Formula, System, Functional, Remark, Result
molybdenum interstitial in amorphous Y₂Si₂O₇, "q = +2, mean over supercells", PBEsol on r2SCAN geometries, not checked against measurements; a learned potential made the glass; a lower path may be missing, barrier to migrate 10 Å from its lowest site 3.02 eV
isolated Pt adatom at a close-packed step edge of V(110), -, RPBE, the same calculation in r2SCAN+rVV10 missed its lab check on metal adatoms; the program warned about an electronic state, "adsorption energy at the step's foot, from the free atom (negative if bound) -6.639 eV"
amorphous Ta₂O₅ bearing 4.7 OH groups per square nanometer, "Hf atom (in C6H16HfN2; bonded to 2 N, and to 3 O of the surface) of the adsorbed product of the step O-H* + O-Hf(NEtMe)3* → (O)2Hf(NEtMe)2* + HNEtMe (earlier: Hf(NEtMe)4 binds at O-H and loses NEtMe as HNEtMe), surface coverage 0.79 nm⁻²", r2SCAN+rVV10, "one small patch, and a learned potential made the glass; the surface is metastable, as it has a lower form; the product may have lower forms", shortest bond length Hf-N 2.01 Å; longest bond length Hf-N 2.02 Å; shortest bond length Hf-O (to the surface) 2.05 Å; longest bond length Hf-O (to the surface) 2.14 Å; height above the adsorbate-free surface's top heavy atom 0.2 Å
amorphous In-Ga-O with In:Ga = 1:5, "Ga atom (bonded to 4 O; 3.50 Å from the defect) at an O vacancy holding one H (charge -1; as H on metal; the missing O was bonded to 3 Ga; nearest metals Ga at 1.8 Å, Ga at 1.8 Å, Ga at 2.6 Å, Ga at 3.4 Å and Ga at 3.5 Å)", LAK on r2SCAN geometries, "such values missed their lab check; a learned potential made the glass; metals trap two of the electrons, and in HSE06 such forms are almost never as stable as charge +1; includes a lasting rearrangement of the glass", quadrupole coupling C_Q of ⁷¹Ga 18.4 MHz